Computed values

## WMo2 (space group Cmcm)
r2SCAN results
imaginary part of the interband dielectric function at 0.5 eV: 31
imaginary part of the interband dielectric function at 0.75 eV: 25
imaginary part of the interband dielectric function at 1 eV: 23
imaginary part of the interband dielectric function at 1.25 eV: 19
imaginary part of the interband dielectric function at 1.5 eV: 21
imaginary part of the interband dielectric function at 2 eV: 29

## NaLaRu₂O₈ (space group P1, No. 1)
r2SCAN results
hole effective mass along a direction 8° from [111]: 11 m_0
hole effective mass along a direction 19° from [101̄]: 14 m_0
hole effective mass along a direction 15° from [11̄1]: 27 m_0

## TlPuSe₂ (space group R3̄m, No. 166)
r²SCAN+rVV10 results
electron mass m* in the basal (ab) plane: 7.9 m_0

## Ac₂SnBr₈ (space group C2/m, No. 12)
r²SCAN+rVV10 results
m*e (∥ layers): 0.91 m_0
m*_DOS (electrons): 1.9 m_0
conduction-band effective DOS at 300 K: 6.5e+19 per cm³
energy separation to the next conduction band: 0.53 eV
hole effective mass: 7.5 m_0
in-plane hole effective mass: 5.2 m_0

## MnRu₃ (space group Pmmn, No. 59)
r2SCAN results
mean atomic volume: 13.4 Å³ per atom

## BaYGa (space group P4/nmm, No. 129)
r2SCAN results
Vzz(Ba): -1.73 ×10²¹ V/m²
asymmetry parameter η of the Ba EFG tensor: 0.00
unsigned quadrupole coupling constant (QCC) of Ba: 9.86 MHz
Ba NQR frequency ν_NQR (highest line): 4.93 MHz
Vzz(Y): 4.07 ×10²¹ V/m²
asymmetry parameter η of the Y EFG tensor: 0.00

## CH₆MnN₁₀ (space group P2₁/c, No. 14)
r²SCAN+rVV10 shifted to the HSE06 gap results
refractive index along the b axis at 589 nm: 1.70
refractive index at 589 nm at 46° to the c axis: 1.96
n(589 nm) at 34° from the a axis: 2.15

## C4H5CdN3O6 (space group P21/c)
r²SCAN+rVV10 results
m*e (∥ layers): 33 m_0
m*_DOS (electrons): 11 m_0
conduction-band effective DOS at 300 K: 8.9e+20 per cm³
energy separation to the next conduction band: 0.00 eV
hole effective mass: 14 m_0
in-plane hole effective mass: 13 m_0

## Hf₃CP₂ (space group P3̄m1, No. 164)
r2SCAN results
formation energy from the elements: -1.22 eV per atom

## BaCoZnP (space group P4/nmm, No. 129)
r²SCAN+rVV10 results
CIELAB lightness L*: 76
CIELAB a*: 8
b* (CIELAB color): 1
C* value in CIELAB color space: 8

## CaSeF₆ (space group R3̄, No. 148)
r2SCAN results
compression modulus: 12 GPa

## BaPt2SbAs (space group P21/m)
r2SCAN results
CIELAB lightness L*: 74
CIELAB a*: 4
b* (CIELAB color): 17
C* value in CIELAB color space: 18